According to DFT-PBEsol, a neutral native cobalt interstitial (Co(i)) in CoHfSi [Pnma] (24-atom supercell) has a DOS near EF (about ±0.4 eV) of 0.612 states/eV per atom.

According to MS-B86bl, Bi2SbGaTe6 [Pm] has a DOS near EF (about ±0.2 eV) of 0.091 states/eV per atom.